Calculated properties

formula; space group; system; method; result
FrLiMgI4; I222; compare: mixture; LDA against the same mixture; LDA energy relative to the mixture of competing phases 44 meV/atom
Ba2PbZrO5; Imm2; -; HSE06; volume per atom 18.6 Å^3/atom
KLiNi2O4; C2/m; -; r²SCAN+U; theoretical Eg 0.75 eV
CsLiPt; P4/nmm; -; PBE; enthalpy of formation -0.18 eV per atom